DFT results

Hg substituting for In in V4InC2Sb (P-6m2) (1 in 4) was studied in PET-OMAD-S (machine-learned potential), where its substitution energy equals 0.2 eV.

S substituting for P (next to 1 Al and 3 Ga) in Ga2AlBP4 (P3m1) (site fraction 1/16) was studied in r²SCAN, where its substitution energy equals 0.4 eV.

Within r2SCAN+SOC, La substituting for Sr in Sr3Rh2Zn (R-3c) (1 in 12) (remark: doubtful: it includes the strain energy of another functional's geometry) is found to have a substitution energy of -0.8 eV.

In substituting for B (site 3 of 3) in AlB6N7 (C2) (site fraction 1/24) was studied in optB88-vdW (remark: doubtful: it includes the strain energy of another functional's geometry), where its substitution energy equals 7.4 eV.

In substituting for Cd in Cs2MgCdP2 (P-4m2) (1 in 8) was studied in PET-OMat-S (machine-learned potential), where its substitution energy equals 0.0 eV.

Within optB88-vdW, Cd substituting for Al (site 1 of 5) in MgLa2Al7 (P-4m2) (site fraction 1/28) (remark: doubtful: it includes the strain energy of another functional's geometry) is found to have a substitution energy of 0.0 eV.

Sn substituting for Mg in Mg3La4 (Cmmm) (site fraction 1/12) was studied in SevenNet-0 (machine-learned potential) (remark: doubtful: it relaxed to a cell whose proportions differ from the given one's by over 8%), where its substitution energy equals -1.4 eV.

Within HSE, Si substituting for Ga in YCu3Ga2 (P63/mmc) (site fraction 1/12) is found to have a substitution energy of -0.2 eV.

Within r2SCAN+rVV10, substitutional Mn (11-fold site) in omega-phase titanium (site fraction 1/36) is found to have a substitution energy of 0.5 eV.

Within r2SCAN+SOC, Sr substituting for La in LaPdSi (P213) (site fraction 1/8) (remark: doubtful: it includes the strain energy of another functional's geometry) is found to have a substitution energy of 0.6 eV.

Within r2SCAN+D3(BJ), As substituting for Ge (site 4 of 4) in Ge4C (P-1) (1 in 24) is found to have a substitution energy of 0.3 eV.

Within GGA-PBEsol, Cu substituting for Hg in Ag2HgGeSe2Te2 (C2) (site fraction 1/4) (remark: doubtful: it includes the strain energy of another functional's geometry) is found to have a substitution energy of 0.4 eV.

Li substituting for Ga in Mg14InGa (P4/mmm) (site fraction 1/4) was studied in r²SCAN, where its substitution energy equals 0.4 eV.

Sb substituting for Mg (site 2 of 2) in Mg6CdZnO8 (Cmmm) (site fraction 1/12) was studied in r²SCAN, where its substitution energy equals 8.2 eV.

Li substituting for Mg (site 2 of 3) in Mg5RhCu4 (P4/mmm) (site fraction 1/20) was studied in SevenNet-l3i5 (machine-learned potential), where its substitution energy equals 0.2 eV.

S substituting for Cl in Fr2PtCl6 (Fm-3m) (site fraction 1/24) was studied in r²SCAN, where its substitution energy equals 2.4 eV.